With DFT (PBE), we obtain for SiO₂ (I4₁/amd) a total energy with respect to the P6222 structure of 229.9 meV atom⁻¹.

With MACE-MPA-0 (machine-learned potential), we obtain for TaSi₂ (Fm-3m) a total energy with respect to the P6222 structure of 974.4 meV atom⁻¹.

Calculations on rutile (TiO₂) with revPBE yield a total energy with respect to the P6222 structure of 37.83 meV atom⁻¹.

With MACE-MPA-0 (machine-learned potential), we obtain for rutile SnO₂ (P4₂/mnm) a total energy with respect to the P6222 structure of -388.3 meV atom⁻¹.